PBEsol on r²SCAN+rVV10 geometries run on TaN/o-Hf0.5Zr0.5O2/TaN stack in short circuit ((001)-oriented Pca2_1 film, Ta-terminated (111) electrodes), 8 cation planes thick, ordered alloy, rock-salt TaN strained to fit the film, abrupt single-domain model, polarization counted from cubic fluorite, with 1 O removed for each outermost cation at its top interface, at the bottom electrode (remark: the same calculation in r2SCAN+rVV10 missed its lab check; an electrode reconstructed; includes any change in the interface's bonding) finished: change in the electron barrier on polarization switching (pointing away from the electrode minus toward it) = -0.83 eV
r²SCAN+rVV10 run on ferroelectric orthorhombic (Pca2_1) Hf0.5Zr0.5O2(111) sandwiched between short-circuited Pt(111) electrodes, 6 cation planes thick, ordered alloy, fcc Pt strained to fit the film, abrupt single-domain model, polarization counted from cubic fluorite, with Ta in place of all the outermost cations and 1/2 O added for each outermost cation at its top interface, at the top electrode (remark: this method missed its lab check; an electrode reconstructed; includes any change in the interface's bonding) finished: change in the electron barrier on polarization switching (pointing away from the electrode minus toward it) = -0.23 eV, effective screening length = -0.032 Å
r²SCAN+rVV10 run on Cr(001)/P4mm-PbTiO3(001)/Cr(001) junction in short circuit, 16 cation planes thick, ending in TiO2 below and PbO above, bcc Cr strained to fit the film, abrupt single-domain model, at the top electrode (remark: this method missed its lab check; carriers spilled into the film in r2SCAN+rVV10, so barriers and fields reflect a pinned band edge, not the interface; sensitive to the k-mesh; includes any change in the interface's bonding) finished: change in the electron barrier on polarization switching (pointing away from the electrode minus toward it) = 0.04 eV, effective screening length = 0.002 Å
LDA on r²SCAN+rVV10 geometries run on short-circuited TiN(111)/Al0.67Sc0.33N(0001)/TiN(111) capacitor with a wurtzite film and Ti-terminated electrodes, 8 cation planes thick, ordered alloy with zigzag chains of the rarer cation, rock-salt TiN strained to fit the film, single domain, with In in place of all the outermost cations at its top interface, at the top electrode (remark: the same calculation in r2SCAN+rVV10 missed its lab check; the electrode is strained by up to 5.6%; an interface reacted; includes any change in the interface's bonding) finished: change in the electron barrier on polarization switching (pointing away from the electrode minus toward it) = 0.74 eV
TASK on r²SCAN+rVV10 geometries run on ferroelectric Pca2_1 HfO2(111) film sandwiched between Ru(0001) electrodes under short-circuit conditions, 6 cation planes thick, hcp Ru strained to fit the film, abrupt single-domain model, polarization counted from cubic fluorite, with 1/2 O added and 1/2 H added for each outermost cation at its top interface, at the bottom electrode (remark: the same calculation in r2SCAN+rVV10 missed its lab check; includes any change in the interface's bonding) finished: change in the electron barrier on polarization switching (pointing away from the electrode minus toward it) = -0.21 eV